Simulation summary

According to r²SCAN+D3(BJ), Hf₂NbVN₄(010) (Cm) (slab thickness = 6.2 Å) (remark: doubtful: it includes the strain energy of another functional's geometry) has an E_surf of 3.07 J/m2. At the PBEsol level, HfZr₂CN₂(100) (I4/mmm) (slab thickness = 9.7 Å) shows an E_surf of 3.25 J/m2. According to r2SCAN, Mg₇Pd₂Ag(11-20) (P3m1) (slab thickness = 6.9 Å) (remark: doubtful: the cell's symmetry or starting geometry may have kept it from a lower structure) has an E_surf of 0.85 J/m2. According to HSE06, CaAuCuGe₂(100) (I-4m2) (slab thickness = 4.2 Å) (remark: doubtful: it includes the strain energy of another functional's geometry) has an E_surf of 0.87 J/m2. According to HSE06, the (100) surface of YPtAg2 (I4/mmm) (4.0 Å film) (remark: doubtful: it includes the strain energy of another functional's geometry) has an E_surf of 1.25 J/m2. At the r2SCAN level, Zr₃CuAl₃Si₂(10-10) (P-62m) (slab thickness = 11.6 Å) shows an E_surf of 1.81 J/m2. According to vdW-DF3-opt1, hafnium germanate(101) (I4₁/a) (slab thickness = 13.2 Å) (remark: doubtful: it includes the strain energy of another functional's geometry) has an E_surf of 1.91 J/m2. At the LDA level, Ti₃Fe₂Ga(101) (P4/mmm) (slab thickness = 8.3 Å) (remark: doubtful: it includes the strain energy of another functional's geometry) shows an E_surf of 2.60 J/m2. At the LDA level, ordered Mg₀.₅Cd₀.₅Se(010) (Cm) (slab thickness = 6.4 Å) (remark: doubtful: it includes the strain energy of another functional's geometry) shows an E_surf of 0.57 J/m2. At the PET-MAD-S 1.6 (machine-learned potential) level, Mg₃Au₂In(110) (Pmc2₁) (slab thickness = 11.9 Å) shows an E_surf of 1.03 J/m2. At the HSEsol level, ordered Hf₀.₅Zr₁.₅N(010) (Amm2) (slab thickness = 11.4 Å) (remark: doubtful: it includes the strain energy of another functional's geometry) shows an E_surf of 2.39 J/m2. At the r2SCAN level, BeZn₃Se₄(100) (I-42m) (slab thickness = 13.8 Å) shows an E_surf of 1.17 J/m2. At the MACE-MPA-0 (machine-learned potential) level, Fe₃Ge₂(10-11) (R-3m) (slab thickness = 4.2 Å) shows an E_surf of 1.31 J/m2. According to r2SCAN, ordered CrTa₀.₅Nb₀.₅C₂(11-20) (R-3m) (slab thickness = 6.1 Å) has an E_surf of 3.28 J/m2. According to HSEsol, VSn₂(101) (I4/mcm) (slab thickness = 10.3 Å) (remark: doubtful: it includes the strain energy of another functional's geometry) has an E_surf of 1.14 J/m2. According to HSE06, Cs₂HgClBr₃(100) (Immm) (slab thickness = 10.9 Å) has an E_surf of 0.11 J/m2. According to WC, InGa₄Al(100) (C2/m) (slab thickness = 13.5 Å) (remark: doubtful: it includes the strain energy of another functional's geometry) has an E_surf of 0.57 J/m2. According to r²SCAN+SOC, the (110) surface of Hf3TaRh2 (P4/mmm) (9.2 Å film) (remark: doubtful: it includes the strain energy of another functional's geometry) has an E_surf of 1.97 J/m2. At the HSE06 level, Sc₂RuIr(110) (Fm-3m) (slab thickness = 6.7 Å) (remark: doubtful: it includes the strain energy of another functional's geometry) shows an E_surf of 2.37 J/m2. At the HSE06 level, SrPt₂SnAs(010) (P2₁/m) (slab thickness = 6.7 Å) (remark: doubtful: it includes the strain energy of another functional's geometry) shows an E_surf of 0.80 J/m2. According to SevenNet-0 (machine-learned potential), the (001) surface of Ti2VSi6 (C222) (19.4 Å film) has an E_surf of 1.41 J/m2. At the PBEsol level, Pb₅SnS₄Se₂(10-10) (P-3m1) (slab thickness = 3.6 Å) shows an E_surf of 0.52 J/m2. According to r²SCAN+SOC, In₂TeMoO₈(100) (Cmmm) (slab thickness = 10.1 Å) has an E_surf of 1.53 J/m2. According to SevenNet-0 (machine-learned potential), HfNiP(010) (Pnma) (slab thickness = 5.5 Å) has an E_surf of 1.60 J/m2. According to PET-OMat-S+D3(BJ) (machine-learned potential), the (010) surface of CuPdBiSe3 (P212121) (7.9 Å film) has an E_surf of 0.77 J/m2. At the PET-OMAD-S (machine-learned potential) level, CsRbPdSe₂(010) (Imm2) (slab thickness = 19.0 Å) shows an E_surf of 0.37 J/m2. At the PBEsol level, the (0001) surface of Ag2ZrCl6 (R-3) (11.7 Å film) shows an E_surf of 0.02 J/m2. According to rigid-ion Morse (force field), zinc metasilicate(11-20) (R3m) (slab thickness = 7.8 Å) has an E_surf of 0.39 J/m2. According to PET-OMat-S+D3(BJ) (machine-learned potential), cadmium(II) telluride(001) (Pbca) (slab thickness = 8.0 Å) has an E_surf of 0.39 J/m2. According to MACE-MPA-0 (machine-learned potential), TaTi₂SiC₄(11-20) (P3m1) (slab thickness = 6.5 Å) has an E_surf of 1.84 J/m2. According to PBEsol, Co₂TlSe₂(101) (I4/mmm) (slab thickness = 7.3 Å) has an E_surf of 0.50 J/m2. According to r2SCAN, TiCuAl(11-20) (P-6m2) (slab thickness = 4.2 Å) has an E_surf of 1.90 J/m2.